Computed values

(0001)-oriented α-quartz (SiO$_{2}$) with surface fluorine at an areal density of 9.7 atoms/nm², etch step (*O)SiF3 + CF4(g) → *OCF3 + SiF4(g) (CF4 breaking the last Si-O back bond; once the site has reacted with 1 HF), 1.44 nm² cell by RPBE//r²SCAN+rVV10 (remark: not checked against measurements) => adsorption energy before reaction (negative if bound) 0.11 eV, reaction energy (from the separated reactants to the separated products) -0.03 eV, reaction energy (from the separated reactants to the adsorbed products, before desorption) 0.08 eV, desorption energy of the gaseous product -0.10 eV